Relaxed structures from a DFT study of Ta(NtBu)(NEt2)3 adsorbed on bare wurtzite ZnO(10-10)

They can include metastable forms and reference structures, such as a clean host or a free molecule. Learned potentials proposed many of the starting structures, and made any amorphous part.

A slab (C16H39N4O88TaZn88), relaxed in r2SCAN+rVV10 with the first 88 atoms held:
236
Lattice="14.2002 0 0 -4.99 12.9838 0 0 0 33" pbc="T T F"
O 3.46 1.016 5
O 9.461 2.196 5
O 1.262 3.377 5
O 7.263 4.557 5
O -0.936 5.737 5
O 5.065 6.918 5
O 11.066 8.098 5
O 2.867 9.278 5
O 8.868 10.459 5
O 0.668 11.639 5
O 6.67 12.819 5
Zn 12.986 1.065 5.344
Zn 4.787 2.246 5.344
Zn 10.788 3.426 5.344
Zn 2.588 4.606 5.344
Zn 8.589 5.787 5.344
Zn 0.39 6.967 5.344
Zn 6.391 8.148 5.344
Zn -1.808 9.328 5.344
Zn 4.193 10.508 5.344
Zn -4.006 11.688 5.344
Zn 1.995 12.869 5.344
Zn 10.117 0.603 5.815
Zn 1.917 1.783 5.815
Zn 7.918 2.964 5.815
Zn -0.281 4.144 5.815
Zn 5.72 5.324 5.815
Zn -2.479 6.505 5.815
Zn 3.522 7.685 5.815
Zn 9.523 8.865 5.815
Zn 1.324 10.046 5.815
Zn 7.325 11.226 5.815
Zn -0.875 12.406 5.815
O 0.483 0.443 5.964
O 6.484 1.623 5.964
O 12.485 2.803 5.964
O 4.286 3.984 5.964
O 10.287 5.164 5.964
O 2.088 6.344 5.964
O 8.089 7.525 5.964
O -0.11 8.705 5.964
O 5.891 9.885 5.964
O -2.308 11.066 5.964
O 3.693 12.246 5.964
O 10.58 1.04 7.765
O 2.381 2.22 7.765
O 8.382 3.401 7.765
O 0.182 4.581 7.765
O 6.184 5.761 7.765
O -2.016 6.942 7.765
O 3.985 8.122 7.765
O 9.986 9.303 7.765
O 1.787 10.483 7.765
O 7.788 11.663 7.765
O -0.411 12.844 7.765
Zn 0.013 0.011 7.878
Zn 6.014 1.191 7.878
Zn 12.015 2.372 7.878
Zn 3.816 3.552 7.878
Zn 9.817 4.732 7.878
Zn 1.617 5.912 7.878
Zn 7.619 7.093 7.878
Zn -0.581 8.273 7.878
Zn 5.42 9.454 7.878
Zn -2.779 10.634 7.878
Zn 3.222 11.814 7.878
Zn 3.03 0.621 8.675
Zn 9.03 1.801 8.675
Zn 0.831 2.982 8.675
Zn 6.832 4.162 8.675
Zn -1.367 5.343 8.675
Zn 4.634 6.523 8.675
Zn 10.635 7.703 8.675
Zn 2.436 8.883 8.675
Zn 8.437 10.064 8.675
Zn 0.238 11.244 8.675
Zn 6.239 12.425 8.675
O 7.588 0.453 8.758
O -0.611 1.634 8.758
O 5.39 2.814 8.758
O 11.391 3.994 8.758
O 3.191 5.175 8.758
O 9.192 6.355 8.758
O 0.993 7.535 8.758
O 6.994 8.716 8.758
O -1.205 9.896 8.758
O 4.796 11.076 8.758
O -3.403 12.257 8.758
O -0.907 5.759 10.541
O 2.903 9.317 10.535
Zn 7.127 0.038 10.641
O 3.489 1.046 10.563
Zn 13.151 1.209 10.647
O 9.483 2.224 10.558
Zn 4.928 2.403 10.646
O 1.267 3.418 10.569
Zn 10.938 3.566 10.636
O 7.271 4.592 10.566
Zn 2.709 4.762 10.648
Zn 8.729 5.931 10.64
O 5.067 6.955 10.563
Zn 0.524 7.092 10.622
O -3.093 8.108 10.56
Zn 6.524 8.286 10.633
Zn -1.654 9.45 10.64
O 8.91 10.482 10.559
Zn 4.338 10.662 10.633
O 0.704 11.659 10.565
Zn -3.838 11.821 10.644
O 6.706 12.848 10.559
Zn 10.133 0.618 11.443
Zn 1.915 1.801 11.439
Zn 7.922 2.978 11.444
Zn 5.692 5.333 11.441
Zn 9.535 8.853 11.43
Zn 7.334 11.225 11.428
Zn -0.87 12.405 11.435
O 0.505 0.437 11.55
O 12.483 2.802 11.539
Zn -0.311 4.168 11.496
O 10.272 5.16 11.533
Zn -2.469 6.465 11.463
O 8.081 7.54 11.54
Zn 3.489 7.706 11.452
O 5.89 9.898 11.538
Zn 1.349 10.031 11.45
O 3.699 12.266 11.546
O 6.482 1.64 11.557
O 4.26 3.998 11.561
O 2.058 6.364 11.591
O -0.089 8.695 11.561
O -2.289 11.053 11.567
O -1.981 6.939 13.312
O 3.913 8.132 13.329
O 1.797 10.411 13.339
O 7.791 11.648 13.348
O 10.599 1.062 13.36
O 2.39 2.226 13.361
O 8.413 3.403 13.359
O 0.18 4.623 13.363
O 6.156 5.768 13.355
Zn -0.565 8.264 13.438
O 9.997 9.291 13.356
Zn 5.386 9.453 13.448
O -0.411 12.843 13.359
Zn 6.008 1.215 13.502
Zn 12.035 2.447 13.499
Zn 3.813 3.587 13.519
Zn 9.9 4.729 13.495
Zn 1.615 5.936 13.504
Zn 7.61 7.093 13.477
Zn -2.748 10.611 13.509
Zn 3.206 11.795 13.457
Zn -4.959 12.978 13.491
Zn 8.876 1.643 13.947
Zn 10.511 7.527 13.921
Zn 8.281 9.897 13.937
Zn 6.089 12.291 13.942
Zn 2.867 0.481 13.958
Zn 0.683 2.88 13.951
Zn 6.714 4.038 13.951
Zn 4.48 6.422 14.009
Zn 0.138 11.118 13.951
O 7.55 0.408 14.303
O 13.578 1.6 14.264
O 5.372 2.819 14.319
O 11.47 4.061 14.303
O 9.151 6.319 14.273
O 6.932 8.69 14.291
O -1.174 9.852 14.332
O 4.763 11.053 14.306
O -3.415 12.203 14.332
O 3.143 5.178 14.353
Zn -1.335 5.377 14.404
Zn 2.432 8.849 14.358
O 0.896 7.483 14.575
H 5.036 7.925 15.551
H 11.029 6.209 15.819
H 2.599 11.147 15.824
H -0.584 3.304 15.856
H -2.384 7.8 15.969
H 0.954 10.636 16.23
N -1.1 6.16 16.301
H 3.816 6.824 16.341
N 2.38 9.092 16.332
H 0.805 4.327 16.381
C -2.451 6.796 16.411
H -1.269 9.601 16.426
C 4.483 7.682 16.467
C 2.012 10.525 16.513
C -0.145 3.875 16.68
Ta 0.689 7.544 16.672
H 4.325 9.788 16.726
C 3.716 8.903 16.95
H 12.068 4.492 17.079
C -1.13 4.932 17.143
H 3.826 4.933 17.176
H 5.256 7.399 17.184
H 0.059 3.145 17.466
H 2.499 3.817 17.452
C -1.281 9.611 17.525
H -2.03 11.604 17.479
N 1.637 6.469 17.715
H 10.247 7.536 17.748
H -0.283 11.553 17.717
C 11.131 6.896 17.799
H -2.262 9.224 17.821
C 3.163 4.529 17.939
C 2.222 11.107 17.905
H 1.81 12.117 17.937
N -0.226 8.701 18.006
H 3.605 8.848 18.037
C -1.22 11.066 17.977
H 3.284 11.189 18.136
H -0.955 5.196 18.191
H 10.804 5.921 18.158
H -2.376 7.311 18.52
C 2.373 5.637 18.65
H 3.767 3.983 18.669
H 1.746 10.51 18.678
H 4.142 6.901 18.842
H 0.701 4.326 19.146
H -1.369 11.174 19.054
C 0.034 8.779 19.445
C 3.351 6.496 19.466
C 1.39 5.003 19.645
H 0.95 8.224 19.639
H 0.234 9.822 19.717
H 2.832 7.323 19.953
H 0.813 5.776 20.156
H 3.814 5.881 20.241
H -1.227 7.192 20.232
H -2.019 8.775 20.189
H 1.943 4.432 20.395
C -1.07 8.263 20.36
H -0.783 8.439 21.4

A slab (C16H39N4O88TaZn88), relaxed in r2SCAN+rVV10 with the first 88 atoms held:
236
Lattice="14.2002 0 0 -4.99 12.9838 0 0 0 33" pbc="T T F"
O 3.46 1.016 5
O 9.461 2.196 5
O 1.262 3.377 5
O 7.263 4.557 5
O -0.936 5.737 5
O 5.065 6.918 5
O 11.066 8.098 5
O 2.867 9.278 5
O 8.868 10.459 5
O 0.668 11.639 5
O 6.67 12.819 5
Zn 12.986 1.065 5.344
Zn 4.787 2.246 5.344
Zn 10.788 3.426 5.344
Zn 2.588 4.606 5.344
Zn 8.589 5.787 5.344
Zn 0.39 6.967 5.344
Zn 6.391 8.148 5.344
Zn -1.808 9.328 5.344
Zn 4.193 10.508 5.344
Zn -4.006 11.688 5.344
Zn 1.995 12.869 5.344
Zn 10.117 0.603 5.815
Zn 1.917 1.783 5.815
Zn 7.918 2.964 5.815
Zn -0.281 4.144 5.815
Zn 5.72 5.324 5.815
Zn -2.479 6.505 5.815
Zn 3.522 7.685 5.815
Zn 9.523 8.865 5.815
Zn 1.324 10.046 5.815
Zn 7.325 11.226 5.815
Zn -0.875 12.406 5.815
O 0.483 0.443 5.964
O 6.484 1.623 5.964
O 12.485 2.803 5.964
O 4.286 3.984 5.964
O 10.287 5.164 5.964
O 2.088 6.344 5.964
O 8.089 7.525 5.964
O -0.11 8.705 5.964
O 5.891 9.885 5.964
O -2.308 11.066 5.964
O 3.693 12.246 5.964
O 10.58 1.04 7.765
O 2.381 2.22 7.765
O 8.382 3.401 7.765
O 0.182 4.581 7.765
O 6.184 5.761 7.765
O -2.016 6.942 7.765
O 3.985 8.122 7.765
O 9.986 9.303 7.765
O 1.787 10.483 7.765
O 7.788 11.663 7.765
O -0.411 12.844 7.765
Zn 0.013 0.011 7.878
Zn 6.014 1.191 7.878
Zn 12.015 2.372 7.878
Zn 3.816 3.552 7.878
Zn 9.817 4.732 7.878
Zn 1.617 5.912 7.878
Zn 7.619 7.093 7.878
Zn -0.581 8.273 7.878
Zn 5.42 9.454 7.878
Zn -2.779 10.634 7.878
Zn 3.222 11.814 7.878
Zn 3.03 0.621 8.675
Zn 9.03 1.801 8.675
Zn 0.831 2.982 8.675
Zn 6.832 4.162 8.675
Zn -1.367 5.343 8.675
Zn 4.634 6.523 8.675
Zn 10.635 7.703 8.675
Zn 2.436 8.883 8.675
Zn 8.437 10.064 8.675
Zn 0.238 11.244 8.675
Zn 6.239 12.425 8.675
O 7.588 0.453 8.758
O -0.611 1.634 8.758
O 5.39 2.814 8.758
O 11.391 3.994 8.758
O 3.191 5.175 8.758
O 9.192 6.355 8.758
O 0.993 7.535 8.758
O 6.994 8.716 8.758
O -1.205 9.896 8.758
O 4.796 11.076 8.758
O -3.403 12.257 8.758
O 3.483 1.067 10.544
O -3.12 8.123 10.548
O 8.89 10.495 10.542
O 0.699 11.672 10.54
Zn 7.133 0.025 10.63
O 9.52 2.202 10.561
Zn 4.928 2.409 10.638
O 1.295 3.395 10.569
Zn 10.973 3.54 10.65
O 7.289 4.573 10.563
Zn 2.715 4.776 10.643
O -0.895 5.768 10.555
Zn 8.753 5.9 10.637
O 5.063 6.959 10.563
Zn 6.523 8.294 10.635
O 2.844 9.332 10.581
Zn -1.679 9.456 10.617
Zn 4.323 10.652 10.641
Zn -3.895 11.844 10.614
O 6.734 12.822 10.572
Zn 13.172 1.174 10.668
Zn 0.521 7.151 10.658
Zn 10.146 0.574 11.447
Zn 7.94 2.948 11.421
Zn -0.273 4.151 11.443
Zn 5.722 5.345 11.431
Zn -2.476 6.509 11.422
Zn 3.499 7.716 11.45
Zn 9.461 8.849 11.406
Zn -0.852 12.434 11.423
O 6.489 1.637 11.518
Zn 1.932 1.78 11.465
O 4.275 4.015 11.539
O 10.312 5.147 11.545
O 8.066 7.492 11.51
O 5.882 9.9 11.526
Zn 1.271 10.082 11.502
O -2.305 11.105 11.48
Zn 7.354 11.198 11.519
O 12.524 2.781 11.581
O 2.065 6.374 11.568
O -0.16 8.733 11.605
O 3.685 12.26 11.554
O 0.522 0.414 11.658
O 10.001 9.285 13.241
O 8.417 3.372 13.337
O 6.184 5.796 13.346
O -2 6.95 13.324
Zn -2.796 10.625 13.28
O -0.444 12.848 13.285
O 10.62 1.005 13.372
Zn 6.004 1.182 13.434
O 2.381 2.201 13.381
O 0.194 4.595 13.364
O 3.965 8.155 13.37
O 1.636 10.526 13.415
O 7.868 11.638 13.397
Zn 12.078 2.319 13.535
Zn 3.804 3.588 13.468
Zn 9.855 4.706 13.492
Zn 1.59 5.987 13.523
Zn 7.637 7.15 13.478
Zn 5.473 9.462 13.477
Zn 3.159 11.804 13.476
Zn -0.638 8.378 13.559
Zn -4.887 12.927 13.608
Zn 8.904 1.619 13.943
Zn 6.728 4.054 13.904
Zn -1.521 5.219 13.948
Zn 4.474 6.401 13.946
Zn 10.465 7.562 13.899
Zn 0.69 2.869 13.981
Zn 2.276 8.812 13.982
Zn 6.136 12.225 13.966
Zn 2.955 0.526 14.108
O 5.389 2.825 14.221
O 7.054 8.774 14.233
O 4.728 11.05 14.249
O 7.537 0.439 14.308
O 11.406 3.936 14.317
O 3.139 5.174 14.307
O 9.168 6.305 14.279
O 0.925 7.587 14.345
Zn 0.052 11.25 14.346
O -0.556 1.562 14.382
Zn 8.52 9.995 14.366
O -1.455 9.91 14.458
O -3.239 12.104 14.608
H 4.193 1.596 15.399
H -2.54 8.117 15.563
H 6.677 10.832 15.803
H 2.346 11.034 15.87
H 8.876 12.382 16.104
N 9.359 10.343 16.178
N -0.372 11.681 16.239
H -1.01 7.676 16.253
H 5.935 0.355 16.359
C 3.949 1.132 16.367
H 11.443 5.877 16.4
Ta -2.577 10.886 16.377
H 2.918 0.775 16.458
C -2.053 7.911 16.525
H 9.511 8.279 16.474
H 7.878 8.861 16.55
H 0.269 9.725 16.627
C 4.95 0.05 16.731
C 7.064 11.362 16.681
C 8.585 11.505 16.69
H 6.6 12.354 16.727
C 8.903 9.098 16.864
C 1.995 10.971 16.905
H 4.033 1.987 17.044
C 0.49 10.732 16.99
C 11.497 6.676 17.147
N -2.118 9.158 17.292
H 2.519 10.141 17.386
H 2.308 11.891 17.399
H 10.477 6.868 17.478
H 6.689 10.799 17.538
H 8.897 11.72 17.712
N -2.865 11.872 17.835
H 0.039 12.979 17.822
H 1.692 1.595 17.969
H -2.14 6.293 17.996
H 0.195 10.766 18.048
H 0.164 0.747 18.216
C 8.95 9.106 18.383
H -0.378 7.289 18.499
C 1.129 0.976 18.667
C -1.81 8.938 18.71
H 0.382 8.854 18.74
H 8.786 8.093 18.76
H 9.907 9.463 18.75
H 8.168 9.736 18.808
C -0.477 8.246 19.011
C -3.09 12.676 19.018
H 3.771 0.811 19.104
H -2.604 8.332 19.167
H -1.832 9.91 19.2
H 0.956 1.563 19.572
C 3.222 0.084 19.697
H 9.31 11.612 19.656
H -1.136 12.19 19.849
C -3.913 11.885 20.049
H -0.423 8.049 20.084
H -3.397 10.971 20.346
H 3.018 0.534 20.671
H -4.064 12.496 20.942

A slab (C16H39N4O88TaZn88), relaxed in r2SCAN+rVV10 with the first 88 atoms held:
236
Lattice="14.2002 0 0 -4.99 12.9838 0 0 0 33" pbc="T T F"
O 3.46 1.016 5
O 9.461 2.196 5
O 1.262 3.377 5
O 7.263 4.557 5
O -0.936 5.737 5
O 5.065 6.918 5
O 11.066 8.098 5
O 2.867 9.278 5
O 8.868 10.459 5
O 0.668 11.639 5
O 6.67 12.819 5
Zn 12.986 1.065 5.344
Zn 4.787 2.246 5.344
Zn 10.788 3.426 5.344
Zn 2.588 4.606 5.344
Zn 8.589 5.787 5.344
Zn 0.39 6.967 5.344
Zn 6.391 8.148 5.344
Zn -1.808 9.328 5.344
Zn 4.193 10.508 5.344
Zn -4.006 11.688 5.344
Zn 1.995 12.869 5.344
Zn 10.117 0.603 5.815
Zn 1.917 1.783 5.815
Zn 7.918 2.964 5.815
Zn -0.281 4.144 5.815
Zn 5.72 5.324 5.815
Zn -2.479 6.505 5.815
Zn 3.522 7.685 5.815
Zn 9.523 8.865 5.815
Zn 1.324 10.046 5.815
Zn 7.325 11.226 5.815
Zn -0.875 12.406 5.815
O 0.483 0.443 5.964
O 6.484 1.623 5.964
O 12.485 2.803 5.964
O 4.286 3.984 5.964
O 10.287 5.164 5.964
O 2.088 6.344 5.964
O 8.089 7.525 5.964
O -0.11 8.705 5.964
O 5.891 9.885 5.964
O -2.308 11.066 5.964
O 3.693 12.246 5.964
O 10.58 1.04 7.765
O 2.381 2.22 7.765
O 8.382 3.401 7.765
O 0.182 4.581 7.765
O 6.184 5.761 7.765
O -2.016 6.942 7.765
O 3.985 8.122 7.765
O 9.986 9.303 7.765
O 1.787 10.483 7.765
O 7.788 11.663 7.765
O -0.411 12.844 7.765
Zn 0.013 0.011 7.878
Zn 6.014 1.191 7.878
Zn 12.015 2.372 7.878
Zn 3.816 3.552 7.878
Zn 9.817 4.732 7.878
Zn 1.617 5.912 7.878
Zn 7.619 7.093 7.878
Zn -0.581 8.273 7.878
Zn 5.42 9.454 7.878
Zn -2.779 10.634 7.878
Zn 3.222 11.814 7.878
Zn 3.03 0.621 8.675
Zn 9.03 1.801 8.675
Zn 0.831 2.982 8.675
Zn 6.832 4.162 8.675
Zn -1.367 5.343 8.675
Zn 4.634 6.523 8.675
Zn 10.635 7.703 8.675
Zn 2.436 8.883 8.675
Zn 8.437 10.064 8.675
Zn 0.238 11.244 8.675
Zn 6.239 12.425 8.675
O 7.588 0.453 8.758
O -0.611 1.634 8.758
O 5.39 2.814 8.758
O 11.391 3.994 8.758
O 3.191 5.175 8.758
O 9.192 6.355 8.758
O 0.993 7.535 8.758
O 6.994 8.716 8.758
O -1.205 9.896 8.758
O 4.796 11.076 8.758
O -3.403 12.257 8.758
Zn 7.099 0.027 10.632
O 3.505 1.01 10.577
Zn 13.127 1.214 10.635
O 9.481 2.234 10.557
Zn 4.928 2.361 10.632
O 1.311 3.363 10.576
Zn 10.931 3.576 10.641
O 7.292 4.587 10.556
Zn 2.734 4.728 10.636
O -0.903 5.749 10.561
Zn 8.74 5.933 10.642
O 5.082 6.953 10.56
Zn 0.539 7.101 10.632
O -3.102 8.117 10.553
Zn 6.537 8.293 10.638
O 2.854 9.33 10.574
Zn -1.655 9.468 10.632
O 8.893 10.486 10.552
Zn 4.32 10.65 10.637
O 0.661 11.686 10.577
Zn -3.859 11.836 10.632
O 6.69 12.85 10.559
Zn 10.103 0.605 11.42
Zn 7.906 2.963 11.437
Zn -0.269 4.122 11.424
Zn 5.717 5.328 11.423
Zn -2.477 6.502 11.439
Zn 3.497 7.7 11.417
Zn 9.525 8.864 11.431
Zn 7.323 11.221 11.428
O 0.473 0.452 11.529
Zn 1.955 1.736 11.499
O 4.299 3.976 11.541
O 2.092 6.337 11.538
O 8.083 7.531 11.549
O -0.106 8.696 11.53
O 5.879 9.895 11.538
Zn 1.277 10.088 11.497
O -2.306 11.073 11.502
O 3.673 12.262 11.539
O 6.477 1.625 11.581
O 12.477 2.811 11.553
O 10.284 5.17 11.561
Zn -0.875 12.41 11.588
O 10.561 1.048 13.337
O 0.187 4.548 13.35
O 6.194 5.763 13.34
O -2.005 6.926 13.348
O 3.972 8.134 13.338
O 9.997 9.306 13.319
O 7.79 11.659 13.338
O 2.402 2.152 13.413
O 8.377 3.409 13.352
O 1.728 10.502 13.41
Zn -2.738 10.668 13.414
Zn 0.039 0.012 13.452
Zn 5.973 1.159 13.505
Zn 12.007 2.377 13.493
Zn 3.818 3.515 13.452
Zn 9.818 4.752 13.508
Zn 1.614 5.901 13.474
Zn 7.636 7.109 13.495
Zn -0.568 8.289 13.455
Zn 5.429 9.459 13.479
Zn 3.185 11.821 13.452
O -0.446 12.806 13.496
Zn 8.859 1.66 13.941
Zn 0.69 2.797 13.935
Zn 6.666 4.015 13.944
Zn -1.514 5.186 13.945
Zn 4.483 6.391 13.908
Zn 2.259 8.751 13.931
Zn 6.094 12.289 13.916
Zn 10.513 7.589 13.989
Zn 8.316 9.929 13.982
O 7.548 0.429 14.344
O 13.541 1.586 14.309
O 11.356 3.966 14.334
O 3.18 5.138 14.26
O 9.175 6.349 14.334
O 0.96 7.488 14.306
O 6.966 8.7 14.32
O -1.243 9.862 14.252
O 4.757 11.068 14.263
O -3.428 12.218 14.255
Zn 2.952 0.526 14.424
O 5.36 2.78 14.352
Zn 0.14 11.161 14.415
H -2.623 8.909 15.664
H 9.738 10.876 15.663
H 2.977 3.476 15.79
H 3.137 10.998 15.821
H 0.95 0.226 16.255
H 1.194 1.954 16.327
H -0.243 9.188 16.262
H 1.497 9.347 16.33
H 10.299 7.866 16.449
H 8.617 9.663 16.441
H 1.569 12.903 16.433
N 0.405 11.147 16.536
N 2.937 0.775 16.555
H 4.765 1.823 16.556
C -3.088 8.586 16.605
C 9.385 10.43 16.602
C 1.485 1.006 16.794
C 3.252 3.296 16.827
C 0.564 9.689 16.795
C 2.94 11.331 16.838
C 1.573 11.969 17.003
C 3.796 1.898 17.06
H 4.035 4.019 17.06
H 3.7 12.083 17.059
H -2.309 8.09 17.19
H 8.936 11.236 17.188
C -3.616 9.823 17.346
N -2.564 10.808 17.42
Ta -1.284 12.013 17.413
H 2.39 3.514 17.46
H 3.091 10.49 17.517
H 3.948 1.791 18.141
H 1.459 12.203 18.068
C 1.07 1.029 18.257
H 0.012 1.292 18.327
H 0.764 8.213 18.337
C 0.568 9.285 18.262
H 1.206 0.045 18.713
H 9.335 8.674 18.682
H -0.4 9.488 18.727
H 1.637 1.757 18.841
C 10.139 9.41 18.754
H 1.337 9.807 18.835
H 5.498 0.73 18.968
H -3.233 8.96 19.306
H 9.766 10.272 19.311
N -0.967 12.273 19.352
C 5.019 0.257 19.829
H -2.366 10.901 19.996
H 1.6 11.796 20.228
H 4.517 1.072 20.366
C -1.629 11.558 20.447
C 1.114 12.642 20.717
H 6.862 0.412 20.931
H 1.981 0.159 20.984
H -0.903 10.912 20.958
C -2.31 12.46 21.47
H 0.714 12.294 21.67
H 3.392 0.07 22.045
H -2.87 11.846 22.178

The free adsorbate (C16H39N4Ta), relaxed in r2SCAN+rVV10:
60
C16H39N4Ta
Ta -0.042 0.07 -0.011
C 0.934 -2.371 2.989
C 1.742 -1.919 1.766
C 2.992 -1.16 2.224
C 2.155 -3.144 0.941
N 0.931 -1.054 0.961
H 0.631 -1.505 3.581
H 1.524 -3.037 3.624
H 0.034 -2.898 2.671
H 3.628 -1.794 2.847
H 2.707 -0.278 2.801
H 3.571 -0.828 1.36
H 2.715 -2.83 0.058
H 1.271 -3.691 0.609
H 2.781 -3.818 1.53
C -1.891 0.827 3.507
C -0.82 1.481 2.641
N -1.029 1.306 1.209
C -2.216 1.959 0.667
C -2.219 3.478 0.804
H -1.963 -0.238 3.276
H -2.873 1.277 3.352
H -1.644 0.936 4.565
H 0.152 1.046 2.881
H -0.751 2.549 2.887
H -3.132 1.548 1.116
H -2.285 1.707 -0.4
H -2.276 3.785 1.849
H -3.082 3.902 0.288
H -1.312 3.907 0.375
C 1.443 3.569 -0.853
C 0.782 2.437 -1.634
N 1.193 1.111 -1.185
C 2.49 0.683 -1.693
C 2.398 0.06 -3.083
H 1.109 4.543 -1.216
H 2.53 3.531 -0.948
H 1.193 3.483 0.206
H 0.982 2.553 -2.709
H -0.307 2.534 -1.529
H 3.188 1.531 -1.714
H 2.906 -0.048 -0.996
H 1.97 0.759 -3.805
H 3.386 -0.234 -3.447
H 1.76 -0.826 -3.054
C -0.481 -3.234 -2.042
C -1.413 -2.5 -1.082
N -1.264 -1.05 -1.127
C -1.879 -0.412 -2.286
C -3.404 -0.395 -2.257
H -0.625 -4.314 -1.97
H 0.558 -3.006 -1.796
H -0.658 -2.945 -3.079
H -1.205 -2.826 -0.061
H -2.453 -2.781 -1.292
H -1.515 0.623 -2.347
H -1.534 -0.885 -3.218
H -3.798 0.145 -3.12
H -3.816 -1.404 -2.285
H -3.766 0.088 -1.347
